Calculated properties

According to rev-vdW-DF2, the transition state for diffusion of F into the Al-terminated γ-TiAl(110) surface (indices of the four-atom cell, the most weakly bound atom of an adsorbed layer of 10.2 F atoms/nm² (7 per cell), with the others left on the surface, between its most stable site up to 2.15 Å deep and that 2.15 to 5 Å deep) (remark: a whole plane shifted sideways, so it may depend on the slab's size) has a vibrational frequency of F in the fixed host (lower of two modes across the path) of 202 cm⁻¹ and a vibrational frequency of F in the fixed host (higher of two modes across the path) of 480 cm⁻¹. At the rev-vdW-DF2 level, atomic fluorine adsorbed on the scandium-terminated (010) surface of ScSi (axes c < a < b, the most weakly bound atom of an adsorbed layer of 10.3 F atoms/nm² (6 per cell), with the others left on the surface, most stable site) shows a vibrational frequency of F in the fixed host (lowest of three modes) of 164 cm⁻¹, a vibrational frequency of F in the fixed host (middle of three modes) of 251 cm⁻¹ and a vibrational frequency of F in the fixed host (highest of three modes) of 299 cm⁻¹. According to rev-vdW-DF2, interstitial F in the subsurface of Si-terminated tetragonal WSi₂(112) (4.8 F/nm² adlayer (4 per cell), weakest-bound atom placed in its most stable position 2.15 to 4.3 Å beneath the surface, all others adsorbed) (remark: metastable, as a structure with a displaced host atom lies lower) has a vibrational frequency of F in the fixed host (lowest of three modes) of 333 cm⁻¹, a vibrational frequency of F in the fixed host (middle of three modes) of 362 cm⁻¹ and a vibrational frequency of F in the fixed host (highest of three modes) of 392 cm⁻¹. At the rev-vdW-DF2 level, F at the transition state for diffusion into the stepped Mo(321) surface (10.8 at./nm² of adsorbed F (6 per simulation cell), path linking the weakest-bound atom's most stable surface and subsurface (to 2.15 Å depth) sites, others as surface spectators) shows a vibrational frequency of F in the fixed host (lower of two modes across the path) of 411 cm⁻¹ and a vibrational frequency of F in the fixed host (higher of two modes across the path) of 518 cm⁻¹. At the rev-vdW-DF2 level, interstitial fluorine beneath the stepped Rh(211) surface (5.6 F/nm² adlayer (4 per cell), weakest-bound atom placed in its most stable position 2.15 to 4.3 Å beneath the surface, all others adsorbed) shows a vibrational frequency of F in the fixed host (lowest of three modes) of 379 cm⁻¹, a vibrational frequency of F in the fixed host (middle of three modes) of 395 cm⁻¹ and a vibrational frequency of F in the fixed host (highest of three modes) of 457 cm⁻¹. According to r2SCAN, an additional F atom in a-Ti₄₂C₁₇N₄₁ (individual cell, highest-lying saddle on the easiest path for long-range transport, local environment: Ti at 1.99, 2.03, 2.50 Å) (remark: a learned potential made the glass; no mode is imaginary here, as the unstable one also moves the host) has a vibrational frequency of F in the fixed host (lowest of three modes) of 279 cm⁻¹, a vibrational frequency of F in the fixed host (middle of three modes) of 371 cm⁻¹ and a vibrational frequency of F in the fixed host (highest of three modes) of 409 cm⁻¹. At the r2SCAN level, an additional F atom in a-Ta₂N (one cell, ground-state site, nearby Ta at 2.07, 2.09 and 2.51 Å) (remark: a most stable site has a host atom moved to another place, and a lower one may have been missed; a learned potential made the glass) shows a vibrational frequency of F in the fixed host (lowest of three modes) of 187 cm⁻¹, a vibrational frequency of F in the fixed host (middle of three modes) of 383 cm⁻¹ and a vibrational frequency of F in the fixed host (highest of three modes) of 450 cm⁻¹. At the rev-vdW-DF2 level, subsurface interstitial F under the Si-terminated tetragonal MoSi2(112) surface (the most weakly bound atom of an adsorbed layer of 9.7 F atoms/nm² (8 per cell), with the others left on the surface, most stable site 2.15 to 4.3 Å deep) (remark: a whole plane shifted sideways, so it may depend on the slab's size) shows a vibrational frequency of F in the fixed host (lowest of three modes) of 340 cm⁻¹, a vibrational frequency of F in the fixed host (middle of three modes) of 377 cm⁻¹ and a vibrational frequency of F in the fixed host (highest of three modes) of 442 cm⁻¹.